α-cristobalite SiO2(101) with 4.9 single silanols per nm², etch step (*CH2)(*O)2SiF + HF(g) + NH3(g) → (*O)2SiF2 + *CH3 + NH3(g) (HF breaking the Si-C back bond, with NH3 as the proton's relay; CH2 in place of one of the site's O neighbours), 1.63 nm² cell
functional: transition-state theory on r2SCAN+rVV10
remark: this method missed its lab check on barriers
log10 k (k in s⁻¹) at 25 °C, starting from the adsorbed state: -24.3
log10 k (k in s⁻¹) at 250 °C, starting from the adsorbed state: -8.7
log10 k (k in s⁻¹) at 600 °C, starting from the adsorbed state: -0.3